{"compound": "TaRu3Ge2", "space_group": "P4/mmm", "method": "DFT-PBEsol", "frequency of the lowest Γ-point optical mode (negative values denote imaginary frequencies) [cm-1]": 86.84}
{"compound": "Sr3SiCl2", "space_group": "C2/m", "system": "Se-on-Cl substitution, 1 out of 10", "method": "DFT (LDA)", "remark": "doubtful: it includes the strain energy of another functional's geometry", "substitution energy [eV]": 0.14}
{"compound": "K4RhO5", "space_group": "I4", "system": "neutral O monovacancy (site 1 of 2), 30-atom host supercell", "method": "DD-PBE0", "calculated largest spacing between adjacent energy levels near the Fermi level [eV]": 2.454, "calculated energy gap between occupied and unoccupied states [eV]": 2.454, "total spin magnetic moment of the cell [μ_B]": 9, "maximum atom-resolved spin moment [μ_B]": 1.582}
{"compound": "WMoS2Te2", "space_group": "Pm", "system": "isolated sheet, 1-layer", "method": "TASK", "fraction of incident light absorbed by the unsupported film at 589 nm [%]": 8.230, "fraction of incident light absorbed by the unsupported film at 193 nm [%]": 15.40}